Calculated properties

## rhombohedral Ni5O15Sr6 [R32, #155], at a temperature of 300 K
r²SCAN+U results
κ_L,a: 1.8 W/(m·K)
LTC along the b-axis: 1.8 W/(m·K)
c-axis lattice thermal conductivity: 3.1 W/(m·K)